CH2C(O)CH2O adsorbed on Cu(111) by rev-vdW-DF2 => smallest bond length between C of the adsorbate and Cu of the surface 2.22 Å, smallest bond length between O of the adsorbate and Cu of the surface 1.99 Å, length of the longest C-H bond within the adsorbed species 1.10 Å, longest C-C bond length in the adsorbate 1.52 Å, length of the longest C-O bond within the adsorbed species 1.43 Å